Relaxed structures from a DFT study of As on Al's site at the As core of the perfect 60° dislocation in AlAs (F-43m)

They can include metastable forms and reference structures, such as a clean host or a free molecule. Learned potentials proposed many of the starting structures, and made any amorphous part.

The defect in the dipole's cell (Al287As289), relaxed in r2SCAN:
576
Lattice="18.933 -19.7561 -0.9002 22.6942 19.7561 0.4501 0 0 16.0645" pbc="T T T"
As 24.818 -0.433 -0.272
As 23.021 -3.705 -0.02
Al 18.305 -2.879 -0.03
Al 25.329 -2.866 -0.016
As 20.885 -6.992 0.145
Al 23.192 -6.169 0.118
As 16.057 -3.75 0.068
As 30.357 -3.425 0.147
As 20.663 -16.875 0.214
Al 23.035 -16.035 0.21
As 23.205 -13.566 0.231
Al 25.564 -12.767 0.241
As 25.622 -10.274 0.213
Al 20.943 -9.455 0.212
Al 27.965 -9.44 0.246
As 27.975 -6.918 0.176
Al 16.262 -6.192 0.218
Al 30.312 -5.993 0.236
Al 16.137 -16.061 0.273
As 16.294 -13.607 0.331
Al 18.596 -12.752 0.265
As 18.638 -10.294 0.263
Al 14.076 -9.493 0.391
As 14.005 -7.066 0.396
Al 32.898 -2.764 0.449
As 10.954 -0.418 0.376
As 11.786 -10.307 0.517
As 11.751 -2.878 0.48
Al 9.543 -6.335 0.619
As 40.473 -0.442 0.616
Al 35.967 0.431 0.65
As 7.202 -7.009 0.733
As 9.543 -3.906 0.745
As 33.573 -0.365 0.709
As 36.521 2.85 0.788
Al 5.175 -2.833 0.892
Al 34.492 7.037 0.906
Al 32.187 3.947 0.954
As 32.172 6.346 1.009
As 5.735 -0.42 1.098
Al 1.213 0.446 1.059
Al 8.175 0.378 1.092
As 8.837 2.788 1.137
As 29.924 3.118 1.07
Al 29.874 10.32 1.112
Al 11.346 3.461 1.245
As 11.33 6.014 1.228
Al 27.591 7.1 1.179
As 13.675 9.456 1.238
As 27.568 9.528 1.204
As 25.337 6.198 1.298
Al 13.661 6.935 1.294
As 20.686 9.445 1.329
Al 16.023 10.275 1.307
Al 22.994 10.29 1.301
As 23.057 12.748 1.333
As 16.092 12.763 1.311
Al 25.364 13.611 1.291
As 16.237 2.832 1.421
Al 25.459 3.749 1.357
As 18.409 6.147 1.365
Al 20.719 6.981 1.357
Al 18.453 13.565 1.352
As 18.657 16.03 1.414
As 25.548 16.065 1.376
Al 21.035 16.88 1.42
As 14.373 -0.545 1.514
As 23.217 2.863 1.456
Al 18.548 3.678 1.451
Al 16.627 0.374 1.619
As 21.353 -0.438 1.709
As 28.263 -0.366 1.724
Al 23.616 0.424 1.696
As 19.51 -3.715 1.995
As 26.621 -3.653 2.034
Al 21.79 -2.877 1.956
Al 30.251 0.921 2.002
As 24.404 -6.974 2.14
Al 19.705 -6.17 2.145
Al 14.887 -2.931 2.07
Al 28.965 -2.763 2.087
Al 19.55 -16.038 2.23
Al 22.055 -12.741 2.24
As 22.11 -10.272 2.222
Al 24.439 -9.452 2.212
As 17.425 -7.017 2.223
Al 26.731 -6.134 2.162
As 17.219 -16.911 2.269
As 19.727 -13.578 2.266
As 29.126 -10.32 2.27
Al 17.496 -9.466 2.276
As 31.485 -6.888 2.271
Al 15.196 -12.751 2.351
As 15.211 -10.315 2.382
Al 33.868 -6.139 2.413
Al 10.634 -9.539 2.545
Al 12.877 -6.316 2.451
As 34.034 -3.657 2.464
Al 36.471 -2.871 2.526
As 10.607 -7.135 2.621
As 12.753 -3.918 2.594
As 37.022 -0.446 2.647
Al 39.398 0.416 2.633
Al 6.074 -6.206 2.764
Al 8.48 -3.066 2.821
Al 32.652 0.695 2.756
Al 35.518 3.779 2.815
As 6.168 -3.774 2.865
As 33.225 3.062 2.935
As 35.594 6.206 2.895
Al 31.032 7.11 3.037
As 9 -0.699 3.125
As 2.286 -0.409 3.063
Al 4.662 0.447 3.096
As 5.234 2.876 3.118
Al 7.662 3.646 3.143
Al 28.774 3.91 3.105
As 31 9.518 3.101
As 7.785 6.135 3.158
As 28.74 6.319 3.169
Al 10.161 6.907 3.218
Al 12.511 10.334 3.228
Al 26.423 10.323 3.227
As 12.656 2.732 3.285
As 14.883 6.13 3.322
Al 24.177 7.013 3.311
As 17.196 9.445 3.322
As 24.136 9.464 3.3
Al 19.527 10.268 3.338
As 26.461 12.761 3.28
Al 21.93 13.578 3.35
Al 13.13 0.268 3.443
As 26.607 2.909 3.366
Al 14.983 3.642 3.392
As 21.893 6.161 3.367
Al 17.214 6.966 3.361
As 19.599 12.736 3.357
As 22.136 16.036 3.418
Al 24.474 16.916 3.396
As 19.763 2.858 3.48
Al 22.044 3.703 3.451
As 17.87 -0.445 3.672
As 24.819 -0.432 3.744
Al 20.142 0.411 3.677
Al 27.043 0.495 3.687
As 23.021 -3.704 3.993
Al 18.328 -2.877 3.984
Al 25.329 -2.865 3.998
Al 23.193 -6.168 4.133
As 16.089 -3.757 4.083
As 20.662 -16.876 4.231
Al 23.034 -16.036 4.227
As 23.205 -13.566 4.248
As 25.622 -10.273 4.229
Al 20.943 -9.455 4.227
As 20.886 -6.992 4.16
As 27.975 -6.918 4.192
Al 16.276 -6.2 4.236
As 30.358 -3.425 4.163
Al 16.137 -16.062 4.288
As 16.293 -13.607 4.345
Al 18.596 -12.753 4.281
Al 25.563 -12.765 4.259
As 18.639 -10.294 4.279
Al 27.965 -9.44 4.262
Al 30.312 -5.993 4.252
Al 14.085 -9.517 4.415
As 14.032 -7.097 4.433
As 11.111 -0.615 4.378
As 11.787 -10.306 4.533
Al 11.604 -2.996 4.522
Al 32.899 -2.764 4.465
As 40.472 -0.444 4.632
Al 9.464 -6.372 4.654
As 33.572 -0.365 4.725
Al 35.966 0.431 4.665
As 7.145 -7.058 4.755
As 9.436 -3.988 4.795
As 36.521 2.849 4.804
Al 5.18 -2.839 4.901
Al 34.491 7.039 4.922
Al 32.187 3.947 4.97
As 32.171 6.347 5.024
As 5.734 -0.421 5.106
Al 1.212 0.446 5.076
Al 8.166 0.359 5.119
As 29.924 3.119 5.085
Al 29.849 10.286 5.131
As 8.846 2.771 5.152
As 11.33 6.013 5.244
Al 27.582 7.084 5.195
As 27.546 9.506 5.221
Al 11.354 3.465 5.264
As 25.329 6.189 5.314
Al 13.662 6.934 5.31
As 20.687 9.448 5.345
As 13.675 9.456 5.254
Al 16.023 10.275 5.323
Al 22.995 10.291 5.316
As 23.057 12.749 5.347
As 16.092 12.762 5.327
Al 25.365 13.611 5.304
As 16.245 2.843 5.437
Al 25.456 3.743 5.373
As 18.412 6.153 5.381
Al 20.722 6.984 5.372
Al 18.453 13.565 5.368
As 18.658 16.03 5.429
As 25.549 16.065 5.385
Al 21.035 16.879 5.435
As 14.412 -0.529 5.541
As 23.215 2.86 5.471
Al 18.555 3.686 5.467
Al 16.655 0.39 5.641
As 21.352 -0.438 5.724
As 28.263 -0.365 5.74
Al 23.615 0.423 5.712
As 19.521 -3.715 6.013
As 26.622 -3.652 6.049
Al 21.798 -2.876 5.974
Al 30.251 0.921 6.018
Al 14.917 -2.919 6.07
Al 28.965 -2.763 6.102
Al 19.549 -16.039 6.246
As 22.111 -10.272 6.237
Al 24.438 -9.45 6.227
As 17.433 -7.02 6.243
As 24.405 -6.972 6.155
Al 19.711 -6.171 6.162
Al 26.732 -6.133 6.177
As 17.219 -16.914 6.283
As 19.728 -13.579 6.281
Al 22.054 -12.741 6.255
As 29.125 -10.322 6.287
Al 17.499 -9.469 6.294
As 31.485 -6.888 6.287
Al 15.199 -12.761 6.371
As 15.219 -10.327 6.406
Al 12.872 -6.275 6.44
Al 33.868 -6.139 6.43
As 12.748 -3.856 6.464
As 34.034 -3.657 6.48
Al 36.473 -2.873 6.543
Al 10.637 -9.535 6.563
As 10.609 -7.132 6.631
Al 39.396 0.414 6.647
As 37.021 -0.447 6.663
Al 6.054 -6.213 6.786
Al 8.431 -3.095 6.835
Al 32.652 0.695 6.773
Al 35.518 3.779 6.831
As 6.123 -3.779 6.898
As 35.594 6.205 6.91
As 33.224 3.062 6.951
As 9.006 -0.725 7.131
As 2.289 -0.41 7.077
Al 4.668 0.445 7.112
As 5.238 2.875 7.132
Al 28.775 3.909 7.122
Al 31.033 7.108 7.055
As 31.001 9.516 7.117
Al 7.671 3.637 7.157
As 7.785 6.129 7.172
As 28.741 6.317 7.185
Al 10.16 6.906 7.234
Al 12.511 10.334 7.245
Al 26.415 10.317 7.245
As 12.659 2.732 7.301
As 14.884 6.13 7.338
Al 24.174 7.01 7.327
As 17.196 9.446 7.338
As 24.13 9.46 7.317
As 26.445 12.754 7.3
Al 13.127 0.266 7.449
As 26.607 2.907 7.383
Al 14.987 3.642 7.409
As 21.891 6.16 7.384
Al 17.215 6.967 7.377
Al 19.527 10.269 7.354
As 19.599 12.736 7.372
Al 21.93 13.577 7.365
As 22.137 16.036 7.432
Al 24.475 16.915 7.41
As 19.765 2.86 7.497
Al 22.045 3.704 7.467
As 17.88 -0.442 7.695
Al 20.149 0.413 7.697
Al 27.043 0.494 7.703
As 24.818 -0.432 7.76
As 23.026 -3.704 8.011
Al 18.336 -2.874 7.999
Al 25.333 -2.865 8.015
Al 23.196 -6.168 8.15
As 16.099 -3.751 8.091
As 20.662 -16.877 8.246
Al 23.035 -16.036 8.241
As 25.621 -10.272 8.244
Al 20.946 -9.456 8.244
As 20.891 -6.993 8.177
As 27.974 -6.917 8.208
Al 16.274 -6.195 8.248
As 30.357 -3.425 8.179
Al 16.138 -16.07 8.304
As 23.203 -13.566 8.263
Al 18.598 -12.756 8.297
Al 25.561 -12.764 8.271
As 18.644 -10.298 8.295
Al 27.965 -9.439 8.277
Al 30.312 -5.993 8.268
As 16.298 -13.619 8.361
Al 14.079 -9.503 8.42
As 14.02 -7.077 8.425
As 11.115 -0.628 8.391
As 11.787 -10.308 8.549
Al 11.622 -3.008 8.46
Al 32.899 -2.764 8.481
As 40.47 -0.443 8.648
Al 9.465 -6.371 8.664
As 33.572 -0.366 8.741
Al 35.966 0.429 8.682
As 7.145 -7.059 8.769
As 9.447 -3.986 8.796
As 36.521 2.847 8.82
Al 5.155 -2.837 8.929
Al 34.492 7.037 8.938
Al 32.187 3.946 8.987
As 32.172 6.345 9.041
As 5.737 -0.424 9.122
Al 8.179 0.346 9.124
Al 1.209 0.444 9.088
As 29.923 3.117 9.102
Al 29.848 10.285 9.145
As 8.849 2.764 9.166
Al 27.582 7.083 9.211
As 27.546 9.505 9.237
Al 11.354 3.463 9.279
As 11.33 6.012 9.259
As 25.328 6.188 9.33
Al 13.662 6.933 9.327
As 13.676 9.456 9.271
Al 16.023 10.275 9.34
Al 22.992 10.289 9.333
As 16.093 12.763 9.343
Al 25.356 13.609 9.325
Al 25.456 3.743 9.389
As 18.41 6.152 9.397
Al 20.72 6.983 9.389
As 20.684 9.446 9.362
As 23.05 12.747 9.366
Al 18.455 13.565 9.385
As 18.66 16.03 9.446
As 25.531 16.063 9.409
As 16.246 2.843 9.454
As 23.215 2.86 9.488
Al 18.555 3.685 9.483
Al 21.039 16.878 9.453
As 14.408 -0.527 9.557
As 21.353 -0.438 9.745
Al 16.652 0.39 9.658
Al 23.616 0.422 9.73
As 28.262 -0.366 9.756
As 19.527 -3.715 10.027
Al 21.802 -2.876 9.99
Al 30.251 0.919 10.034
As 26.62 -3.652 10.068
Al 14.923 -2.917 10.075
Al 28.964 -2.763 10.12
Al 24.438 -9.451 10.244
As 24.404 -6.973 10.174
Al 19.712 -6.171 10.176
Al 26.731 -6.134 10.194
As 17.219 -16.913 10.303
Al 19.55 -16.039 10.262
As 19.727 -13.579 10.3
Al 22.055 -12.741 10.273
As 22.11 -10.272 10.255
As 29.126 -10.32 10.302
Al 17.5 -9.47 10.306
As 17.435 -7.021 10.252
As 31.485 -6.888 10.303
Al 15.2 -12.765 10.378
As 15.221 -10.333 10.401
Al 12.876 -6.282 10.448
Al 33.868 -6.139 10.446
As 12.754 -3.866 10.41
As 34.035 -3.657 10.496
Al 10.637 -9.536 10.578
As 10.611 -7.134 10.642
Al 36.473 -2.872 10.559
As 37.023 -0.447 10.68
Al 39.399 0.414 10.666
Al 6.056 -6.213 10.799
Al 8.435 -3.091 10.834
Al 32.651 0.694 10.789
Al 35.518 3.777 10.847
As 6.128 -3.78 10.91
As 35.594 6.202 10.925
As 33.224 3.061 10.968
As 2.281 -0.41 11.091
Al 4.655 0.447 11.117
As 5.238 2.875 11.147
Al 28.774 3.908 11.138
Al 31.033 7.108 11.071
As 31.002 9.515 11.132
As 9.007 -0.72 11.151
Al 7.67 3.646 11.165
As 7.784 6.135 11.183
As 28.74 6.316 11.201
Al 10.161 6.907 11.249
As 12.657 2.727 11.317
Al 24.174 7.01 11.344
As 24.13 9.46 11.333
Al 12.511 10.334 11.261
Al 26.415 10.317 11.261
As 26.446 12.754 11.316
As 26.607 2.907 11.399
Al 14.984 3.639 11.425
As 14.883 6.128 11.355
As 21.89 6.159 11.4
Al 17.214 6.965 11.394
As 17.196 9.444 11.355
Al 19.527 10.268 11.372
As 19.598 12.735 11.391
Al 21.929 13.577 11.386
Al 24.475 16.914 11.437
Al 13.12 0.258 11.47
As 19.763 2.859 11.513
Al 22.044 3.702 11.484
As 22.136 16.036 11.455
As 17.871 -0.443 11.714
Al 20.142 0.411 11.715
Al 27.043 0.494 11.72
As 24.818 -0.433 11.777
As 23.02 -3.704 12.032
Al 18.339 -2.875 12.01
Al 25.329 -2.866 12.034
As 16.107 -3.756 12.095
As 20.885 -6.992 12.195
As 27.975 -6.918 12.224
Al 23.192 -6.168 12.167
As 30.357 -3.425 12.196
As 20.663 -16.876 12.263
Al 16.137 -16.061 12.322
Al 23.035 -16.036 12.257
As 23.205 -13.566 12.279
Al 18.596 -12.752 12.314
Al 25.563 -12.765 12.288
As 18.638 -10.294 12.313
As 25.622 -10.273 12.26
Al 20.943 -9.455 12.261
Al 27.965 -9.44 12.294
Al 16.278 -6.2 12.258
Al 30.312 -5.993 12.284
As 16.293 -13.607 12.38
Al 14.089 -9.528 12.421
As 14.039 -7.113 12.414
Al 11.633 -3.032 12.409
As 11.117 -0.651 12.416
Al 32.899 -2.764 12.497
As 11.789 -10.312 12.562
Al 9.468 -6.373 12.672
As 40.474 -0.443 12.666
Al 35.967 0.431 12.698
As 7.148 -7.059 12.782
As 9.457 -3.989 12.789
As 33.573 -0.365 12.757
As 36.521 2.849 12.837
Al 5.181 -2.845 12.952
Al 32.186 3.946 13.003
Al 34.491 7.034 12.953
As 5.712 -0.422 13.129
Al 1.214 0.446 13.109
Al 8.121 0.388 13.099
As 29.923 3.118 13.119
As 32.17 6.345 13.058
As 8.844 2.785 13.176
Al 27.582 7.084 13.227
Al 29.849 10.285 13.159
Al 11.353 3.47 13.29
As 11.33 6.016 13.275
As 25.328 6.188 13.347
Al 13.663 6.935 13.343
As 13.675 9.456 13.287
As 27.547 9.506 13.253
Al 25.364 13.61 13.344
Al 25.455 3.742 13.406
As 18.409 6.149 13.414
Al 20.719 6.982 13.405
As 20.686 9.446 13.379
Al 16.023 10.275 13.356
Al 22.995 10.289 13.351
As 23.056 12.748 13.384
As 16.092 12.763 13.359
Al 18.453 13.565 13.402
As 25.549 16.063 13.433
As 16.24 2.835 13.47
As 23.214 2.859 13.505
Al 18.55 3.68 13.499
As 18.657 16.03 13.463
Al 21.035 16.879 13.471
As 14.386 -0.548 13.585
Al 16.632 0.378 13.678
Al 23.614 0.421 13.746
As 21.351 -0.439 13.76
As 28.263 -0.366 13.773
Al 21.79 -2.878 14.01
As 19.509 -3.714 14.052
As 26.621 -3.653 14.084
Al 14.909 -2.949 14.071
Al 28.965 -2.763 14.136
Al 30.251 0.92 14.052
As 24.404 -6.974 14.189
Al 19.704 -6.169 14.195
Al 26.731 -6.134 14.21
As 17.219 -16.91 14.317
Al 19.55 -16.038 14.278
As 19.727 -13.578 14.315
Al 22.055 -12.741 14.288
As 22.11 -10.272 14.271
As 29.126 -10.32 14.319
Al 17.494 -9.464 14.326
Al 24.438 -9.452 14.26
As 17.424 -7.014 14.276
As 31.484 -6.888 14.32
As 12.766 -3.951 14.305
Al 15.196 -12.751 14.402
As 15.211 -10.315 14.434
Al 12.888 -6.327 14.425
Al 33.867 -6.139 14.462
As 34.034 -3.657 14.513
Al 10.636 -9.545 14.592
As 10.617 -7.144 14.646
Al 36.471 -2.871 14.575
As 37.022 -0.446 14.696
Al 39.398 0.416 14.681
Al 6.074 -6.205 14.815
Al 8.488 -3.056 14.816
Al 32.652 0.694 14.805
As 6.179 -3.774 14.939
Al 35.518 3.779 14.863
As 35.594 6.205 14.943
As 33.225 3.062 14.984
As 8.934 -0.666 15.122
As 2.29 -0.409 15.112
Al 4.669 0.447 15.149
Al 31.032 7.108 15.088
As 31.001 9.516 15.147
As 5.237 2.876 15.164
Al 7.665 3.644 15.186
Al 28.774 3.91 15.155
As 7.786 6.134 15.202
As 28.74 6.318 15.218
As 12.656 2.74 15.331
Al 10.162 6.907 15.267
Al 12.511 10.334 15.277
Al 26.422 10.322 15.278
As 26.462 12.76 15.335
As 26.607 2.908 15.416
Al 14.985 3.643 15.439
As 14.884 6.131 15.371
As 21.892 6.16 15.417
Al 17.215 6.967 15.41
Al 24.176 7.012 15.36
As 17.197 9.445 15.371
As 24.136 9.463 15.35
Al 19.528 10.269 15.387
As 19.599 12.736 15.406
Al 21.93 13.578 15.401
Al 24.474 16.916 15.45
Al 13.077 0.269 15.475
As 19.762 2.856 15.529
Al 22.043 3.702 15.5
As 22.136 16.036 15.469
As 17.869 -0.446 15.726
Al 20.14 0.409 15.729
Al 27.043 0.495 15.736
